Task: estimate the r2SCAN+rVV10 result for LiTh4Sb2Te3 (space group P-3m1).
Answer: ρ$_{calc}$ 8.36 g cm⁻³, energy relative to competing phases 29 meV atom⁻¹, E$_{coh}$ 5.20 eV per atom and DOS at E$_{F}$ 0.62 per eV per atom

Q: What does DFT-r2SCAN give for PdAuSn$_{2}$ (space group No. 164)?
A: The average volume per atom is 21.3 Å³/atom.